DFT results

r²SCAN+rVV10 run on Ag3SbO4 in C222_1, no. 20 finished: density = 7.79 g/cm³, energy above competing phases = 3 meV/atom, cohesive energy = 3.77 eV/atom